Computed values

| Compound | Space group | System | Theory | Remark | Result |
|---|---|---|---|---|---|
| gas-phase reaction ZnCl(OiPr) → ZnHCl + Me2CO | - | - | ωB97M(2)//PBE0-D3(BJ) | not checked against measurements | reaction enthalpy at 298 K 72.5 kJ mol⁻¹ |
| alpha-quartz SiO2 | P3221 | interstitial Ir, net spin 0 μB at charge -1 and 1 μB at charge -2, in a metastable form at charge -1 | HSE06 | - | total mass-weighted distortion ΔQ (-1/-2) 4.80 amu^½ Å; peak atomic displacement for the -1/-2 charge-state pair 0.34 angstrom |
| Ag_5 on clean TaC(100) | - | lowest form found, unreacted with the surface | PBEsol | the same calculation in r2SCAN+rVV10 missed its lab check | average adatom–adatom binding energy per atom of the cluster, isolated-adatom reference (positive = attractive) 0.63 eV; detachment energy of one atom to an isolated adatom 0.74 eV; excess energy per atom relative to the bulk metal 0.64 eV; binding energy per atom relative to free atoms (positive = bound) 2.45 eV; energy to split into supported clusters of 3 and 2 atoms 1.26 eV |
| 2H-molybdenum disulfide | P6_3/mmc, no. 194 | F_S-H_i pair, 2H polytype, at the measured lattice, charge 0, atom: F with 2 Mo at 2.16 Å and 2 S at 2.68 Å, part of the defect | r²SCAN ΔSCF | such values missed their lab check, which had only other elements | F 1s XPS chemical shift vs. F on the S site (q = -1) 0.61 eV; F 1s BE shift due to initial-state effects, relative to the F-on-S defect at q = -1 0.50 eV; F 1s XPS shift due to final-state effects (referenced to fluorine substituting for sulfur in the -1 charge state) 0.11 eV |
| substitutional Mo at the Ti site 4.2 Å below the Al-terminated γ-TiAl(110) surface | - | indices of the four-atom cell | rev-vdW-DF2 | this method missed its lab check on pure metals | Mo_Ti defect formation energy with chemical potentials from solid Mo and solid Ti 0.32 eV |
| zincite (zinc oxide) | - | Li_Zn-H_i pair, charge 0, C3v symmetry, local vibrational mode: the 5th highest of 5, 2-fold degenerate, in a phonon gap | r2SCAN | its lab check passed, but had no case like this | H→D isotope shift of the defect's harmonic vibrational frequency -11.7 cm⁻¹; H/D wavenumber ratio in the harmonic approximation on deuteration of the defect 1.037; harmonic isotope shift for ⁷Li → ⁶Li substitution at the defect Li site 1.8 cm⁻¹ |
| Σ3 (112) symmetric tilt grain boundary about the [1-10] axis in CsCl-type NiAl, with Si substituting for Al | - | 4.98 solute atoms per nm² | r2SCAN | - | minimum Si-Ni internuclear distance 2.32 angstrom; minimum Si-Al internuclear distance 2.58 angstrom; Bader-analysis charge state of the silicon solute (negative = electrons gained) -0.18 e; GB expansion along the plane normal, referenced to the clean GB -0.06 angstrom |
| RuCp2 adsorbed on β-Si3N4(0001) with 6.0 F and 6.0 NH per nm² | - | coverage 0.67 per nm², intact | ωB97M-V//r²SCAN+rVV10 | not checked against measurements | electronic adsorption energy ΔE_ads, exothermic negative -0.60 eV |
| NH2NH adsorbed on Ru(0001) precovered with 1.9 chd per nm² | - | 1.59 nm² cell, chd: 1,3-cyclohexadiene | optB88-vdW//rev-vdW-DF2 | the same calculation in rev-vdW-DF2 missed its lab check on clean surfaces | ΔE_form (ref. NH3(g) and H2(g)) 0.40 eV |
| monoclinic hafnium oxide | - | O_i-O_i pair, charge +1, spin 1/2, about C1 symmetry, nucleus: Hf with 8 O at 2.04 to 2.82 Å, 2.82 Å from the atom with the most spin | r²SCAN on HSE06 geometries | the isotropic part lacks core polarization | isotropic component of the ¹⁷⁷Hf hyperfine tensor 6.09 MHz; dipolar ¹⁷⁷Hf hyperfine coupling constant T (A∥ = a_iso + 2T) 2.27 MHz |
| bare Co(0001) versus amorphous SiO2 with 4.1 OH per nm² | - | initial uptake of MoCl5 after the inhibitor (dimethylamino)trimethylsilane (100 Pa; a full layer wherever it stays), precursor at 10 Pa | transition-state theory on r²SCAN+rVV10 (no better than guessing on published processes) | this method missed its lab check on sticking probabilities; first steps on ideal surfaces, not a film's selectivity; one patch of a glass that a learned potential made; the slab has a lower form; this approach missed its lab check on selectivity; uptake on Co(0001) is rough | base-10 logarithm of the uptake rate on Co(0001) relative to SiO2 at 250 °C 16.2 |
| hydroxylated m-ZrO2(-111) with 4.5 bridging OH/nm² | - | reaction [C6H5N]H* + HfCl4 → [C6H5N]HfCl3* + HCl at a full inhibitor layer of aniline (bound by aniline + OH* → C6H6N* + H2O; 2.3 per nm²), less one molecule per cell,, 1.33 nm² cell | HSE06-D3(BJ)//r²SCAN+rVV10 | not checked against measurements; a higher saddle may lie on the way; from a constrained structure, not a true saddle | saddle-point energy relative to the isolated reactants -1.69 eV; ΔE‡ (from the adsorbed state) 1.59 eV |